the hexagonal CoAg(11-20) surface [P-6m2] (thickness t = 8.1 Å) was studied in GGA-PBE, where its average distance from each atom to its closest neighbor equals 2.486 angstrom, its film thickness t from the outermost nuclear positions equals 7.264 angstrom and its shortest interatomic contact equals 2.251 angstrom.

Within PBE0@PBE, an isolated sheet of rhombohedral BiI3 (thickness of 3 layers) is found to have an electron affinity (EA) of 3.44 eV.

The (100) surface of TaSiAs [P4/nmm] (5.3 Å film) was studied in GGA-PBE, where its calculated band gap Eg equals 0.00 eV.

triclinic BiInI2Br4 [P1] was studied in rVV10, where its cell volume per atom equals 36.2 Å³ per atom.

The point defect Ge_P in a sheet of P (site fraction 1/32) was studied in MS2, where its electron affinity (EA) equals 5.27 eV.

Within HSE03, the neutral point defect Vac_Sc (site 2 of 3) in monoclinic ordered Sc0.5In0.5N [Pm] (calculated in a cell of 24 atoms) is found to have a calculated max. energy gap near EF of 1.138 eV, a calculated HOMO-LUMO gap of 0.000 eV, a total spin moment ms of the cell of 2.999 Bohr magnetons and a largest local spin magnetic moment μ_spin of 0.366 Bohr magnetons.

Within GGA-PBEsol, TaVTe4Se4 [P2] (remark: doubtful: it includes the strain energy of another functional's geometry) is found to have an energy relative to the composition-weighted average of TaVTe8 and TaVSe8 in their P422 forms of -6.870 meV/atom.

the monoclinic Cr3Se4(001) surface [C2/m] (thickness t = 11.2 Å) was studied in GGA-PBEsol, where its net spin moment equals 1.39 μ_B/atom.

Within r²SCAN+D3(BJ), the point defect As_Se (3-fold site) in antimonselite (Sb2Se3) (8.33% As-doped) is found to have a unit cell dimension a of 12.21 angstrom, a lattice parameter b of 3.969 angstrom, a unit-cell edge length c of 11.31 angstrom, a mean distance between the dopant and its 3 nearest neighbours of 2.703 angstrom and a relative change in volume per atom of -0.719 %.

Within MACE-MPA-0 (machine-learned potential), the point defect P_Si (next to 3 Si and 1 Sn) in rhombohedral ordered Sn0.25Si0.75 [R3m] (site fraction 1/21) is found to have a substitution energy E_sub of 0.09 eV.

Within LDA, the monoclinic IrCoSi2(001) surface [P2_1] (thickness t = 18.5 Å) is found to have an electron work function of 4.79 eV.

The point defect Si_In in corundum-type In2O3 (site fraction 1/12) was studied in r²SCAN, where its unit cell dimension a equals 5.464 angstrom, its unit-cell edge length c equals 14.48 angstrom, its mean distance between the dopant and its 6 nearest neighbours equals 1.865 angstrom and its relative change in volume per atom equals -2.663 %.